{"compound": "Sr2BN2Cl", "space_group": "R-3m", "method": "revTPSS", "formation energy per atom [eV per atom]": -1.50}
{"compound": "V4AuGa", "space_group": "Cmmm", "method": "r²SCAN", "lattice parameter along the a axis [Å]": 4.428, "b-axis lattice constant [Å]": 8.727, "c [Å]": 4.418, "ρ [g cm⁻³]": 9.150, "mean nearest-neighbour distance [Å]": 2.561}
{"compound": "ZnIn2SnO6", "space_group": "R3", "system": "uniaxially strained by +1.2% along [0001]", "method": "r²SCAN", "average strain perpendicular to the loading direction [%]": -0.278}
{"compound": "Ca2SF2", "space_group": "P-3m1", "method": "LDA", "volume [Å3/atom]": 16.5}
{"compound": "CdAsSe3", "space_group": "R-3", "system": "same cell size and shape as CdPSe3", "method": "rVV10", "remark": "without LO-TO splitting", "maximum zone-center phonon frequency (no LO-TO splitting) [1/cm]": 272}
{"compound": "Rb2ScCl5", "space_group": "P4/mmm", "system": "same cell size and shape as Cs2ScCl5", "method": "HSE06+BSE", "ground-state direct-exciton binding energy [eV]": 1.971, "lowest dipole-allowed exciton energy [eV]": 3.400, "n_BSE(589 nm)": 1.754}
{"compound": "Bi3AsO4F4", "space_group": "P1", "method": "HSE06+D3(BJ)", "calculated band-gap energy [eV]": 4.56}
{"compound": "LiAcPH", "space_group": "P4/nmm", "method": "r²SCAN+SOC", "calculated band-gap energy [eV]": 0.99}